Computed values

Pn-3m SiC2N4(110) on F-43m CuBr(110) / r²SCAN+rVV10 / work of separation: 0.46 J/m² / shortest distance across: 1.93 Å / interface dipole: -0.71 eV
CoB(001) grown on MgF2(110) / r²SCAN+rVV10 / shortest distance across: 1.97 Å / interface dipole: -0.07 eV
β-Al1.5In0.5O3/β-Al0.75Ga1.25O3 on β-Ga2O3(010) / a dielectric-dependent hybrid+SOC / electron barrier from the first layer into the second: -0.042 eV / calculated first layer's gap: 6.079 eV / calculated second layer's gap: 5.781 eV
Cr(110) on ZrO2(210) (polar orthorhombic hafnia structure) / r²SCAN+rVV10 (remark: this method failed a lab check: a work of adhesion's change between two substrates) / work of separation: 1.58 J/m² / work of adhesion (at most twice the metal's surface energy): 1.58 J/m² / contact angle: 120 degrees
valentinite-type Sb2O3(100) covered by Ag(001) / r²SCAN+rVV10 with HSE06 band edges / electron barrier: 0.94 eV
fluorite-type CoSi2(111) covered by La(111) / r²SCAN+rVV10 / spacing: 1.99 Å
InP/In0.6875Al0.3125As0.875P0.125 heterojunction (substrate: InP(001)) / HSE06+SOC / electron barrier from the first layer into the second: 0.013 eV / hole barrier from the first layer into the second: -0.285 eV / calculated first layer's gap: 1.384 eV / calculated second layer's gap: 1.113 eV
Ga substituting for Ge at the Y3Ge5(0001)/Ge(111) interface, 1.2×10¹⁴ cm⁻² / DFT-HSE06 (remark: an idealized interface; the same calculation in r2SCAN failed its lab check) / energy relative to the main interface site (in place of Ge, in the interior of Ge): 0.61 eV / energy relative to the main interface site (in place of Ge, in the third atomic layer of Ge): 0.14 eV / energy relative to the main interface site (in place of Ge, in the second atomic layer of Ge): 0.00 eV
crystalline TaZr/Al2O3, with 2 O/nm² at the interface / DFT-r2SCAN (remark: a learned potential made the glass; this method failed its lab check) / effective work function: 3.773 eV
CuSe2 on SiGe(110) / DFT-r2SCAN / interface energy: 0.20 J/m²
crystalline TiZrC2/HfSiO4, with 7 O/nm² at the interface / DFT-r2SCAN (remark: a learned potential made the glass) / work function of the parted electrode: 4.687 eV
crystalline NbTiN2/ZrO2, with 2 O/nm² at the interface / DFT-r2SCAN (remark: a learned potential made the glass) / work function of the parted electrode: 4.638 eV / unrelaxed work of separation: 3.526 J/m²
Ga(001) grown on AuSn4(001) / r²SCAN+rVV10 / work of separation: 1.04 J/m² / shortest distance across: 2.66 Å / contact potential: -0.13 eV
amorphous Ba0.8Ti0.2O1.2 on GaN / dielectric-dependent PBE0 (remark: a learned potential made the glass) / calculated insulator gap: 4.648 eV
Au2O3(110)/DyCl3(010) interface / r²SCAN+rVV10 with HSE06 band edges (remark: 4f levels left out) / valence offset (film less substrate): 1.12 eV / conduction offset (film less substrate): -1.17 eV
ReSi/Si(111) interface, with interfacial Se / r²SCAN with HSE06 band edges (remark: this method failed its lab check) / electron barrier: 0.19 eV / hole barrier: 0.93 eV
PdTe/3C-SiC(001) interface / r²SCAN with HSE06 band edges (remark: this method failed its lab check) / electron barrier: 0.63 eV / hole barrier: 1.59 eV
AlAs0.25P0.75/In0.0625Al0.9375P on Al0.625Ga0.375P(001) / HSE06+SOC / electron barrier from the first layer into the second: 0.025 eV / hole barrier from the first layer into the second: 0.145 eV / calculated first layer's gap: 2.009 eV / calculated second layer's gap: 2.180 eV
Ta3B2(100) grown on Sr2ZnN2(110) / r²SCAN+rVV10 / shortest distance across: 1.98 Å / interface dipole: 2.05 eV
In0.875Ga0.125As/MgSe0.9375Te0.0625 on GaSb(110) / HSE06+SOC (remark: this method failed a lab check: barrier for electrons) / electron barrier from the first layer into the second: 1.293 eV
NiGe/InAlAs2(110) interface / DFT-r2SCAN / interface energy: 1.00 J/m²
K0.5Ag0.5TaO3/BiAl0.5Sc0.5O3 on K0.5Ag0.5TaO3(001) / a dielectric-dependent hybrid+SOC (remark: this method failed a lab check: barrier for electrons) / electron barrier from the first layer into the second: 0.047 eV
spinel-type MgGa2O4(001) covered by Ni(001) / r²SCAN+rVV10 / spacing: 2.07 Å
CoSi2/AlGaAs2(110) interface / DFT-r2SCAN / interface energy: 1.44 J/m²